| formula | space group | system | theory | EA [eV] |
|---|---|---|---|---|
| rhombohedral AcGaF6 | R-3m, No. 166 | (11-20) facet, 3.6 Å thick | GAM | 2.84 |